{"compound": "4H-SiC(0001), with one H on each top Si atom", "system": "etch step (*C)SiF3 + HF(g) + H2O(g) → *CH + H2O(g) + SiF4(g) (HF breaking the last Si-C back bond, with H2O as the proton's relay; once the site has reacted with 2 HF), 0.98 nm² cell", "method": "RPBE//r2SCAN+rVV10", "remark": "r2SCAN+rVV10 missed its lab check on barriers; a barrierless path may exist; a higher saddle may lie on the way; a lower path may exist; on the hexagonally stacked one of this polytype's two terraces; the saddle covers only a later part of the step", "ΔE‡ relative to the adsorbed reactants [eV]": 1.68, "ΔE‡ measured from the separated reactants [eV]": 1.38}
{"compound": "bare Al(111)", "system": "surface Al atom (bonded to 6 Al, and to Cl of the adsorbate; 0.3 Å above the adsorbate-free surface's top heavy atom) beside the adsorbed product of the step SiCl4 → SiCl3* + Cl*, coverage 0.91 per nm²", "method": "r2SCAN ΔSCF on r2SCAN+rVV10 geometries", "remark": "its lab check passed, but had no case like this; the product may have lower forms", "Al 2p3/2 BE (vs. EF, one-point calibration to experiment) [eV]": 73.02, "Al 2p3/2 chemical shift referenced to the substrate's own Al 2p3/2 line [eV]": 0.37, "initial-state part of BE(Al 2p3/2) − BE(substrate Al 2p3/2) [eV]": 0.28, "final-state (screening) contribution to the Al 2p3/2 binding energy shift from the substrate line [eV]": 0.09}
{"compound": "TiC", "space_group": "Fm-3m", "system": "Ar bound to the C vacancy, Ar neighbors: 6 Ti + 12 C, incl. vacancy formation energy, μ(Ar) from Ar(g), μ(C) from elemental C", "method": "r²SCAN", "remark": "not checked against measurements", "heat of solution without zero-point correction [eV]": 6.21, "E_sol (with ZPE) [eV]": 6.27}
{"compound": "substitutional Cu–V_Al pair diffusion along the Σ3 (112)[1-10] symmetric tilt grain boundary in CsCl-type IrAl", "method": "GGA-PBEsol", "remark": "not checked against measurements", "diffusion barrier along [1-10] [eV]": 2.51, "diffusion barrier along [11-1] [eV]": 3.27, "migration barrier along the easiest direction, referenced to bulk [eV]": -0.04, "migration barrier in the easiest direction minus the bulk's, plus the segregation energy [eV]": 0.45}
{"compound": "reaction Cu(P(CH3)3)Cp(g) + 1/2 N2H4(g) → Cu(s) + CpH(g) + P(CH3)3(g) + 1/2 NHNH(g)", "method": "RPBE//rev-vdW-DF2", "remark": "this method missed its lab check, putting depositions too far uphill", "ZPE-uncorrected reaction energy (electronic energies only) [eV]": 0.25, "Gibbs free energy of reaction at 200 °C and 1 bar partial pressure of each gas [eV]": -0.50, "Gibbs free energy of reaction at 300 °C and 1 bar partial pressure of each gas [eV]": -0.63, "Gibbs free energy of reaction at 400 °C and 1 bar partial pressure of each gas [eV]": -0.76}
{"compound": "non-crystalline In-Ga oxide of metal composition In:Ga = 3:1", "system": "O atom (bonded to 3 In and 1 Ga at 2.04 to 2.24 Å), quenched structure 6, no defects", "method": "HSE06 on r2SCAN geometries", "remark": "such values missed their lab check; a learned potential made the glass", "oxygen-17 quadrupolar coupling C_Q [MHz]": -2.63}
{"compound": "bixbyite In2O3", "space_group": "Ia-3", "system": "N at the O position paired with Si at the In position, charge +4, C1 symmetry, local vibrational mode: the highest of 6 found about its light atoms, shared by the defect's Si and N", "method": "PBEsol at r2SCAN's lattice", "remark": "its lab check passed, but had no case like this; the defect has a further local mode, which wasn't calculated", "harmonic vibrational wavenumber [cm-1]": 982}
{"compound": "wurtzite GaN", "system": "Li at the Ga position paired with Sc at the Ga position, charge -2, atom: Li with 4 N at 2.01 to 2.05 Å, part of the defect", "method": "PBEsol ΔSCF on r2SCAN geometries", "remark": "such values missed their lab check, which had only other elements", "Li 1s core-level binding energy shift relative to substitutional Li on the Ga site in charge state -2 [eV]": 0.07}